Formula; Case; Functional; Metastable transition level above valence band (+3/+2) [eV]; Metastable transition level above valence band (+2/+1) [eV]
silicon (Si); defect pair of a substitutional bismuth atom and a substitutional tellurium atom; DFT (r2SCAN); -0.09; -0.11